Task: estimate the r2SCAN meta-GGA result for an O atom (bonded to 1 In, 1 Ga and 1 Zn; 2.55 Å from the defect) at interstitial H (charge -1; as H on metal; nearest metals Ga at 1.6 Å, Zn at 2.3 Å, Zn at 2.5 Å, In at 3.1 Å and Ga at 3.1 Å) in a-InGaZnO4 cooled at a rate of 270 × 10¹² K/s (remark: not checked against measurements; a learned potential made the glass; usually not the lowest form at this charge; without the cell's charged background, about 0.2 eV higher per unit of positive charge; with the core hole its sign may differ).
Answer: initial-state O 1s binding-energy shift (relative to its element's mean in the defect-free film) -0.71 eV and initial-state O 1s binding-energy shift (relative to the same atom without the defect) -0.54 eV